Crystal  Space group  Case  Functional  Remark  Result
gas-phase abstraction Ru(PhEt)(chd) + OH → Ru(cyclo[C(CHCH3)CHCHCHCHCH])(chd) + H2O  -  PhEt: ethylbenzene, chd: 1,3-cyclohexadiene  transition-state theory with Eckart tunneling on ωB97M-V//ωB97X-D3(BJ)  not checked against measurements; in ωB97M-V at 300 °C it's limited by collisions, so only an upper bound; overstated, as the saddle lies below the reactants; a second search found a slower path, over a saddle  log10 of the rate constant in cm³ molecule⁻¹ s⁻¹ (100 °C, high-pressure limit) -9.3; log10 of the rate constant in cm³ molecule⁻¹ s⁻¹ (200 °C, high-pressure limit) -9.2; log10 of the rate constant in cm³ molecule⁻¹ s⁻¹ (300 °C, high-pressure limit) -9.4; log10 of the rate constant in cm³ molecule⁻¹ s⁻¹ (400 °C, high-pressure limit) -9.6
wurtzite AlN  P63mc  Ti on Al's site next to interstitial H, in its lowest form at each charge  r²SCAN  the pair may not be bound; not checked against measurements  lowest principal value of the elastic dipole (positive if it expands the crystal) (charge +2, Fermi level at the valence band top) -0.2 eV; middle principal value of the elastic dipole (positive if it expands the crystal) (charge +2, Fermi level at the valence band top) 4.3 eV; highest principal value of the elastic dipole (positive if it expands the crystal) (charge +2, Fermi level at the valence band top) 18.6 eV